Computed values

Cleavage through a sheet of interstitial H in the (111) plane of aluminum [No. 225] (4.84 H atoms/nm² (1 per 3 primitive surface cells), charge-neutral supercell, cleaved between atomic layers 2.30 Å apart) was studied in r2SCAN+rVV10 on r2SCAN geometries (remark: not checked against measurements), where its relaxed W_sep (total for the two surfaces) equals 1.751 J/m².

Within PBEsol on rescaled r2SCAN geometries, cleavage through a sheet of Ag on Cu sites in the (111) plane of copper [No. 225] (4.52 Ag atoms/nm² (1 per 4 primitive surface cells), charge-neutral supercell, cleaved between atomic layers 2.06 Å apart) (remark: not checked against measurements) is found to have a relaxed W_sep (total for the two surfaces) of 2.91 J/m².

Within r2SCAN+rVV10 on r2SCAN geometries, cleavage on the (111) plane of ruthenium monosilicide [No. 221] (cleaved between atomic layers 0.84 Å apart, one surface Ru-terminated and the other Si-terminated) (remark: not checked against measurements) is found to have an ideal work of separation to form two surfaces relaxed with (1×1) periodicity of 4.87 J/m², an ideal work of separation W_sep to create two unrelaxed surfaces of 5.45 J/m² and a peak cohesive stress in unrelaxed cleavage, approximated by the stress at r2SCAN's peak-stress opening of 33.4 GPa.

Within PBEsol on rescaled r2SCAN geometries, cleavage on the (111) plane of nickel monoaluminide [No. 221] (cleaved between atomic layers 0.83 Å apart, one surface Ni-terminated and the other Al-terminated) (remark: not checked against measurements) is found to have an ideal work of separation to form two surfaces relaxed with (1×1) periodicity of 4.56 J/m², an ideal work of separation W_sep to create two unrelaxed surfaces of 4.89 J/m² and a peak cohesive stress in unrelaxed cleavage, approximated by the stress at r2SCAN's peak-stress opening of 27.9 GPa.